According to DFT-HSE06, AuInS2 in P2/c has a calculated least direct gap of 1.88 eV, a calculated band gap with spin-orbit coupling of 1.39 eV and a calculated least direct gap with spin-orbit coupling of 1.79 eV. At the r²SCAN shifted to the HSE06 gap level, NaSrYH6 in P3, no. 143 shows a refractive index at long wavelengths of 1.93, an electronic permittivity of 3.73, a refractive index at 589 nm of 2.00, a birefringence at long wavelengths of 0.020, a birefringence at 589 nm of 0.018 and a Abbe number of 20. According to DFT-r2SCAN, BiWSbO6 in C2 has a r2SCAN gap without the coupling of 2.36 eV. At the DFT-r2SCAN level, KGa in Pnma, no. 62 shows a states at the Fermi level of 0.27 per eV per atom. At the DFT-r2SCAN level, Na2PH in Cmcm, no. 63 shows an electron mass (along a) of 0.27 m_e, an electron mass (along c) of 0.28 m_e and an electron mass (along b) of 0.59 m_e. At the DFT-r2SCAN level, NaLiB2N2H10 in P-1, no. 2 shows an elastic constant (C24) of 1.9 GPa, an elastic constant (C25) of -1.7 GPa, an elastic constant (C26) of -0.5 GPa, an elastic constant (C34) of 3.8 GPa, an elastic constant (C35) of -2.9 GPa and an elastic constant (C36) of -0.2 GPa. At the DFT-r2SCAN level, Cu3Au4Al2 in C2/m shows a states at the Fermi level of 0.27 per eV per atom. According to r²SCAN+rVV10, C6H10N2O4 in Ibam, no. 72 has a hole mass (along b) of 4.0 m_e, a hole mass (along c) of 5.4 m_e and a hole mass (along a) of 5.6 m_e. At the r²SCAN+rVV10 level, BiSbTe in Pnma shows an interband ε2 (0.5 eV) of 5.4, an interband ε2 (0.75 eV) of 12, an interband ε2 (1 eV) of 15, an interband ε2 (1.25 eV) of 31, an interband ε2 (1.5 eV) of 41 and an interband ε2 (2 eV) of 29. At the DFT-r2SCAN level, V3AuN in Pm-3m, no. 221 shows an absorption of a small sphere in water (400 to 700 nm) of 13 μm²/μm³ and an absorption of a small sphere in water (700 to 1350 nm) of 4.4 μm²/μm³. At the DFT-r2SCAN level, RhPt6Ge in Fmmm, no. 69 shows a reflectance (450 nm) of 64 %, a reflectance (550 nm) of 70 %, a reflectance (633 nm) of 73 % and a reflectance (650 nm) of 73 %. According to DFT-r2SCAN, Mg5SeS4 in I4/mmm, no. 139 has a bulk modulus of 76 GPa. At the DFT-HSE06 level, InVBr3 in Pnma, no. 62 shows a calculated least direct gap of 2.44 eV. At the r²SCAN+U level, CsNa2NpI8 in P2/m, no. 10 shows an energy above hull of 84 meV/atom and a density of 4.24 g/cm³. According to DFT-r2SCAN, La4Pd12P in I4mm, no. 107 has a unscreened plasma energy of free electrons of 2.97 eV, a lowest plasmon of 10.39 eV, a sunlight absorbed by an opaque piece of 51 %, a daylight through a 10 nm film of 27 %, a width of hyperbolic range of 0.00 eV and a mean interband ε2 from 800 to 2500 nm of 22. At the r²SCAN+rVV10 level, Ra3GaN3 in P6_3/m, no. 176 shows a mean Bader charge (Ra) of 1.36 e, a mean Bader charge (Ga) of 1.12 e and a mean Bader charge (N) of -1.73 e. At the DFT-r2SCAN level, NbVW4Mo2 in P-4m2, no. 115 shows a unscreened plasma energy of free electrons of 6.98 eV, a lowest plasmon of 10.88 eV, a plasmonic quality −ε1/ε2 at 633 nm of 0.06, a sunlight absorbed by an opaque piece of 36 %, a daylight through a 10 nm film of 18 % and a width of hyperbolic range of 0.00 eV. At the DFT-HSE06 level, Mg6RuO8 in Fm-3m, no. 225 shows a calculated band gap of 2.03 eV. According to r²SCAN+U, MnGeF4 in Pmn2_1, no. 31 has a hole mass (along b) of 1.4 m_e, a hole mass (along a) of 7.4 m_e and a hole mass (along c) of 10 m_e. At the DFT-r2SCAN level, CeRu2Si2 in I4/mmm, no. 139 shows an electrons per atom (filled shells, Ce 5d) of 2.2, a band centre from the Fermi level (filled shells, Ce 5d) of -2.73 eV, an electrons per atom (filled shells, Ce 4f) of 1.1, a band centre from the Fermi level (filled shells, Ce 4f) of -0.54 eV, an electrons per atom (filled shells, Ru 4d) of 7.5 and a band centre from the Fermi level (filled shells, Ru 4d) of -2.51 eV. At the DFT-r2SCAN level, SrAu2Al3 in C2/m, no. 12 shows a colour CIELAB (L*) of 78, a colour CIELAB (a*) of 6, a colour CIELAB (b*) of 7 and a colour CIELAB (C*) of 10. At the r²SCAN+U level, Pb2CrF7 in P2_1/c, no. 14 shows an effective density of valence states at 300 K of 1.4e+20 per cm³, a distance to the next valence band of its spin of 0.00 eV and a distance to the valence top of the other spin of 1.02 eV. At the DFT-r2SCAN level, MnPtAu2 in I4/mmm, no. 139 shows a sizes of spin moments (with spin-orbit coupling, Mn) of 4.19 μB and a sizes of spin moments (with spin-orbit coupling, Pt) of 0.20 μB. At the r²SCAN+U+rVV10 level, Rb4Cu3PuCl12 in Fmmm, no. 69 shows an electrons per atom (filled shells, Rb 4p) of 6.0, a band centre from the Fermi level (filled shells, Rb 4p) of -10.26 eV, an electrons per atom (filled shells, Cu 3d) of 9.6, a band centre from the Fermi level (filled shells, Cu 3d) of -2.54 eV, an electrons per atom (filled shells, Pu 6d) of 2.3 and an electrons per atom (filled shells, Pu 5f) of 5.1. At the DFT-r2SCAN level, LaMg4In15 in P4/mmm, no. 123 shows an elastic constant (C11) of 63.3 GPa, an elastic constant (C12) of 39.9 GPa, an elastic constant (C13) of 38.4 GPa, an elastic constant (C33) of 63.2 GPa, an elastic constant (C44) of 8.7 GPa and an elastic constant (C66) of 16.0 GPa. At the DFT-r2SCAN level, the 119Sn Mössbauer spectrum of Sr3AuSn3 in C2/m shows a mean isomer shift against CaSnO3 or SnO2 of 1.98 mm/s. According to r²SCAN+U, Na5V3F12 in P-62m, no. 189 has a formation energy of -3.06 eV per atom. At the r²SCAN+rVV10 level, Sr3Zn2As4 in C2/m, no. 12 (remark: metallic, and in good metals electrons carry most of the heat) shows a bulk over shear modulus of 1.58, a longitudinal sound speed of 4.36 km/s, a transverse sound speed of 2.55 km/s, a mean sound speed of 2.83 km/s, a Debye temperature of 290 K and a minimum lattice thermal conductivity of 0.62 W/(m K). According to r²SCAN shifted to the HSE06 gap, Zr2ON2 in P1, no. 1 has a refractive index at long wavelengths of 2.56, an electronic permittivity of 6.55, a refractive index at 589 nm of 2.69, a birefringence at long wavelengths of 0.033, a birefringence at 589 nm of 0.042 and a Abbe number of 16. According to DFT-r2SCAN, Zr2FeSb in P21/m has a largest spin moment within a sphere of 2.23 μB. According to r²SCAN+rVV10, CdGaAlSe3S in P1, no. 1 has an electron mass (at 12° from the normal to the ab plane) of 0.28 m_e and an electron mass (across that direction) of 0.20 m_e. At the DFT-r2SCAN level, Mn4BiSb3 in Pmm2, no. 25 shows a resistivity times mean free path along worst axis of 18.5 ×10⁻¹⁶ Ω m² and a spin polarisation of current of 61 %.